At the r2SCAN meta-GGA level, a nanosheet of Hf2Ti2Se5Te3 (Pm, no. 6) (thickness 1 layer) shows a density of states N(E) averaged over approximately EF ± 0.2 eV of 0.279 states/eV per atom.
At the GGA-PBEsol level, Mg at the Li position in lithium indium pyrophosphate (LiInP2O7) (P2_1, no. 4) (1 of 6 replaced) (remark: doubtful: the cell isn't fully relaxed) shows a net spin magnetisation per cell of 1 μ_B and a largest atomic spin magnetic moment of 0.264 μ_B.